Calculated properties

amorphous Hf64Zr24Mg12 oxide was studied in r2SCAN+rVV10 (remark: a learned potential made the glass; this method failed its lab check; its conductivities tend to be low), where its Allen-Feldman thermal conductivity at 100 K equals 0.411 W m⁻¹ K⁻¹, its Allen-Feldman thermal conductivity at 150 K equals 0.581 W m⁻¹ K⁻¹, its Allen-Feldman thermal conductivity at 200 K equals 0.711 W m⁻¹ K⁻¹, its Allen-Feldman thermal conductivity at 250 K equals 0.804 W m⁻¹ K⁻¹, its Allen-Feldman thermal conductivity at 400 K equals 0.954 W m⁻¹ K⁻¹ and its Allen-Feldman thermal conductivity at 500 K equals 0.999 W m⁻¹ K⁻¹.

amorphous Ge15As11Se55S19 was studied in r2SCAN+rVV10 (remark: a learned potential made the glass; this method failed its lab check; its conductivities tend to be low), where its Allen-Feldman thermal conductivity at 600 K equals 0.133 W m⁻¹ K⁻¹.

Within r2SCAN+rVV10, amorphous Si40Ge21Te39 (remark: a learned potential made the glass) is found to have a harmonic specific heat at 100 K of 0.192 J/(g K), a harmonic specific heat at 150 K of 0.239 J/(g K), a harmonic specific heat at 200 K of 0.267 J/(g K), a harmonic specific heat at 250 K of 0.285 J/(g K), a harmonic specific heat at 300 K of 0.296 J/(g K) and a harmonic specific heat at 400 K of 0.308 J/(g K).

Within r2SCAN+rVV10, amorphous B60N40 (ρ = 2.316 g/cm³) (remark: a learned potential made the glass; this method failed its lab check; its conductivities tend to be low) is found to have a κAF at 300 K of 1.52 W m⁻¹ K⁻¹ and a thermal diffusivity at 300 K of 0.723 mm²/s.

amorphous Ge50Sb12Te38 was studied in r2SCAN with HSE06's shift (remark: a learned potential made the glass; this method failed a lab check: Tauc gap, between like materials), where its theoretical Tauc bandgap Eg equals 0.410 eV.

amorphous Ge31Sb7Te32Se30 was studied in r2SCAN+rVV10 (remark: a learned potential made the glass; this method failed its lab check; its conductivities tend to be low), where its Allen-Feldman thermal conductivity at 600 K equals 0.145 W m⁻¹ K⁻¹.

amorphous 57.1SiO2–21.4Al2O3–21.4P2O5 (mol%) was studied in r2SCAN+rVV10 (remark: a learned potential made the glass; this method failed its lab check; its conductivities tend to be low), where its Allen-Feldman thermal conductivity at 100 K equals 0.455 W m⁻¹ K⁻¹, its Allen-Feldman thermal conductivity at 150 K equals 0.624 W m⁻¹ K⁻¹, its Allen-Feldman thermal conductivity at 200 K equals 0.742 W m⁻¹ K⁻¹, its Allen-Feldman thermal conductivity at 250 K equals 0.827 W m⁻¹ K⁻¹, its Allen-Feldman thermal conductivity at 400 K equals 0.982 W m⁻¹ K⁻¹ and its Allen-Feldman thermal conductivity at 500 K equals 1.04 W m⁻¹ K⁻¹.

Within r2SCAN+rVV10, amorphous 77TiO2–23HfO2 (mol%) (remark: a learned potential made the glass) is found to have a harmonic specific heat at 100 K of 0.181 J/(g K), a harmonic specific heat at 150 K of 0.291 J/(g K), a harmonic specific heat at 200 K of 0.380 J/(g K), a harmonic specific heat at 250 K of 0.448 J/(g K), a harmonic specific heat at 300 K of 0.497 J/(g K) and a harmonic specific heat at 400 K of 0.561 J/(g K).